crystal & symmetry & method & remark & result \\
\hline
Rb2Zr(AsO4)2 & #147 & r2SCAN meta-GGA & - & mean Bader atomic volume of rubidium 27.0 Å^3; mean Bader atomic volume of zirconium 10.1 Å^3; mean Bader atomic volume of arsenic 7.7 Å^3; mean Bader atomic volume of oxygen 17.5 Å^3 \\
K3PaBr6 & #14 & r2SCAN+rVV10 shifted to the HSE06 gap & - & refractive index in the long-wavelength limit 1.74; high-frequency dielectric constant ε∞ 3.03; refractive index at 589 nm 1.58; Δn (long-wavelength limit) 0.011; birefringence value (Δn) at λ = 589 nm 0.195; E_onset (direct absorption, α = 1/μm) 1.83 eV \\
FeNi5Al4 & #123 & r2SCAN meta-GGA & - & Fe local moment 3.16 μB \\
Sr16Mn8O29 & #1 & r2SCAN+U & - & volume 13.8 Å³/atom \\
EuYAgTe3 & Cmcm & r2SCAN+rVV10 & - & me* along a 0.39 m0; conduction-band effective mass along c 1.1 m0; conduction-band effective mass along b 1.7 m0 \\
Fr2NaPuCl6 & #225 & r2SCAN+rVV10 & - & distance to the convex hull 0.0 meV/atom; density 4.84 g/cm^3 \\
BaAuIn2Si & #107 & r2SCAN meta-GGA & metallic, and in good metals electrons carry most of the heat & κel at room temperature from the Wiedemann–Franz relation 33 W m-1 K-1; bulk-to-shear modulus ratio 2.10; longitudinal sound velocity 3.53 km/s; S-wave velocity VS 1.91 km/s; average acoustic velocity 2.13 km/s; Debye temperature TD 216 K; minimum phonon thermal conductivity 0.48 W m-1 K-1 \\
RbSbTeO6 & #149 & r2SCAN + spin-orbit coupling & - & band gap Eg including spin-orbit coupling (r2SCAN) 3.51 eV \\
La3Au & #62 & r2SCAN meta-GGA & - & total magnetic moment per atom 0.13 Bohr magnetons per atom \\
Pb8Ti8O23 & #6 & r2SCAN+U & - & pressure derivative of the band gap -461 meV/GPa; computed band gap volume deformation potential 9.55 eV; K 20.7 GPa \\
CsAg2PS4 & #23 & r2SCAN+rVV10 & - & me* along a 0.38 m0; conduction-band effective mass along b 0.42 m0; conduction-band effective mass along c 0.49 m0 \\
Ti3AgC & Cmcm & r2SCAN meta-GGA & - & width of the energy range where the principal components of Re ε differ in sign 0.00 eV; average interband ε₂ between 800 and 2500 nm 36 \\